DFT results

Compound; Symmetry; System; Functional; Result
Y3TaO7; Cmcm; -; MACE-MPA-0+D3(BJ) (machine-learned potential); formation energy -3.63 eV per atom
LuN; Fm-3m; (001) surface, 11.8 Å film; PBE+rVV10L; ionization potential 3.42 eV